Calculated properties

PBEsol, quasi-harmonic to first order run on HoPd2Ge2 (space group P4/nmm) finished: mean linear thermal expansion at 300 K by PBEsol = 13.0 10⁻⁶/K, mean linear thermal expansion from 300 to 1000 K by PBEsol = 13.5 10⁻⁶/K, mean Grüneisen parameter at 300 K by PBEsol = 2.18, thermal pressure coefficient at 300 K by PBEsol = 4.92 MPa/K
PBEsol, quasi-harmonic to first order run on filled skutterudite CaOs4Sb12 (space group #204) finished: mean linear thermal expansion at 300 K by PBEsol = 10.1 10⁻⁶/K, mean linear thermal expansion from 300 to 1000 K by PBEsol = 10.5 10⁻⁶/K, mean Grüneisen parameter at 300 K by PBEsol = 1.90, thermal pressure coefficient at 300 K by PBEsol = 3.24 MPa/K